H-terminated Si(110) (apart from the reaction site), band of the rock of CH3 bonded to Si (mixed with the wag of SiH2 bonded to C and Si; Si-C stretch of CH3 bonded to Si; the lower in wavenumber of 2 such; one mode per cell) at the reacting site before the step SiH2CH3* → SiH* + CH4(g) (at two bonded surface atoms (Si-SiH2CH3 and Si-H)), 1.3 nm² surface cell; r2SCAN+rVV10 (remark: not checked against measurements; this method's intensities are noisy on Si and Ge, and weak ones by twofold or more); infrared intensity I⊥ (per cell, field perpendicular to the surface plane): 4.4 km/mol
(101)-oriented alpha-cristobalite SiO2 with 4.9 Q3 Si-OH surface sites per nm², band of the Hf-O stretch of OH bonded to Hf (the lower in wavenumber of 2 such; one mode per cell) at the reacting site after the step Hf-O-H* + SiCl4 → Hf-O-SiCl3* + HCl (earlier: HfCl4 binds at O-H and loses Cl as HCl, then H2O replaces the grafted group's Cl with OH, releasing HCl (three times)), 1.6 nm² surface cell; PBEsol (remark: not checked against measurements; a dipole slope is far from the other methods'; the product may have lower forms; rough, from few k-points); per-cell infrared absorption intensity summed over x and y in the surface plane: 120 km/mol